DFT results

Q: What does PW91 give for GeSi2 (P-3m1) (+3.6% biaxial strain in the (0001) plane)?
A: The softest optical mode frequency at q = 0 (negative if unstable) is 79.02 cm-1.

Q: What does PET-OMat-S (machine-learned potential) give for Zn2AsBr (No. 160) (shear strain of +2.25% between the [0001] and [1-100] directions) (remark: doubtful: it relaxed to a cell whose proportions differ from the given one's by over 8%)?
A: The softest optical mode frequency at q = 0 (negative if unstable) is 38.46 cm-1.

Q: What does SevenNet-l3i5 (machine-learned potential) give for 4H-ZnSe (P63mc)?
A: The softest optical mode frequency at q = 0 (negative if unstable) is 37.93 cm-1.

Q: What does PBE+D3(BJ) give for ZnSn3O4 (I4mm)?
A: The softest optical mode frequency at q = 0 (negative if unstable) is 79.84 cm-1.

Task: estimate the r²SCAN result for CuAu-I ordered InGaAs<sub>2</sub> (P-4m2) (-0.8% equibiaxial strain in (001)).
Answer: softest optical mode frequency at q = 0 (negative if unstable) 65.84 cm-1

Q: What does MACE-MPA-0 (machine-learned potential) give for Ba<sub>2</sub>Hf<sub>2</sub>O<sub>5</sub>S (Pmmm)?
A: The softest optical mode frequency at q = 0 (negative if unstable) is -224.2 cm-1.

Q: What does SevenNet-0+D3(BJ) (machine-learned potential) give for strontium aluminum titanium oxide (SrAl<sub>2</sub>TiO<sub>6</sub>) (R32)?
A: The softest optical mode frequency at q = 0 (negative if unstable) is -314.2 cm-1.

Task: estimate the SevenNet-l3i5 (machine-learned potential) result for calcium lead titanium oxide (CaPbTi<sub>2</sub>O<sub>6</sub>) (Pmm2) (remark: doubtful: it relaxed to a cell whose proportions differ from the given one's by over 8%).
Answer: softest optical mode frequency at q = 0 (negative if unstable) 69.69 cm-1

Task: estimate the LDA result for magnesium cadmium zinc oxide (MgCdZn<sub>2</sub>O<sub>4</sub>) (Pmm2) (-3% equibiaxial strain in (100)).
Answer: softest optical mode frequency at q = 0 (negative if unstable) 69.96 cm-1

Task: estimate the r2SCAN+rVV10 result for CdI2-type HfS<sub>2</sub>.
Answer: softest optical mode frequency at q = 0 (negative if unstable) 158.2 cm-1

Q: What does LDA give for Cd2HgS3 (P3m1) (+2% biaxial strain in the (0001) plane)?
A: The softest optical mode frequency at q = 0 (negative if unstable) is 26.73 cm-1.

Task: estimate the SevenNet-0 (machine-learned potential) result for Ba3Mg2CdB3O9F3 (R3).
Answer: softest optical mode frequency at q = 0 (negative if unstable) 42.51 cm-1

Q: What does PET-OMat-S (machine-learned potential) give for Fe<sub>2</sub>CoNi intermetallic (P4/mmm) (in the unit cell of Fe<sub>2</sub>CoPd)?
A: The softest optical mode frequency at q = 0 (negative if unstable) is 119.6 cm-1.

Q: What does PBEsol give for GeSi<sub>3</sub> (C2) (-4.5% (001) biaxial strain, out-of-plane dimension fixed)?
A: The softest optical mode frequency at q = 0 (negative if unstable) is 64.11 cm-1.

Task: estimate the PET-OMAD-S (machine-learned potential) result for a freestanding sheet of indium telluride (InTe) (in-plane strain: +1%, biaxial).
Answer: softest optical mode frequency at q = 0 (negative if unstable) 29.34 cm-1

Task: estimate the PBE result for FeSi-type CoSi (+2% axial strain along [001] at fixed cross-section).
Answer: softest optical mode frequency at q = 0 (negative if unstable) 173.9 cm-1

Q: What does bond-order (force field) give for Cd<sub>2</sub>SeTe (P3m1) (-1.5% equibiaxial strain in (0001))?
A: The softest optical mode frequency at q = 0 (negative if unstable) is 55.12 cm-1.

Task: estimate the MACE-MPA-0+D3(BJ) (machine-learned potential) result for Li2PdH4 (I4/mmm).
Answer: softest optical mode frequency at q = 0 (negative if unstable) 266.9 cm-1

Task: estimate the MACE-MPA-0 (machine-learned potential) result for chromium nitride (CrN) (P-6m2).
Answer: softest optical mode frequency at q = 0 (negative if unstable) 306.7 cm-1

Q: What does PET-OMat-S (machine-learned potential) give for C5SnN8 (I-4)?
A: The softest optical mode frequency at q = 0 (negative if unstable) is 143.8 cm-1.

Q: What does PBE give for tungsten molybdenum oxide (W<sub>2</sub>MoO<sub>9</sub>) (P-3m1)?
A: The softest optical mode frequency at q = 0 (negative if unstable) is -337.2 cm-1.

Task: estimate the rVV10 result for Al<sub>2</sub>NP (Amm2).
Answer: softest optical mode frequency at q = 0 (negative if unstable) -205.9 cm-1

Q: What does GFN1-xTB (tight binding) give for h-BN (P63/mmc) (at 1 GPa)?
A: The softest optical mode frequency at q = 0 (negative if unstable) is 29.23 cm-1.

Q: What does PBEsol give for indium aluminum nitride (InAlN<sub>2</sub>) (P3m1) (+2.25% axial strain along [1-100] at fixed cross-section)?
A: The softest optical mode frequency at q = 0 (negative if unstable) is 144.3 cm-1.